First-principles data

r2SCAN+rVV10 gives PbTiO₃ (100) [P4mm] on top of Hg₂GeSe₄ (001) [I4̄] a work of separation of 0.620 J/m², a shortest distance across of 2.25 Å and an interface dipole of 0.286 eV.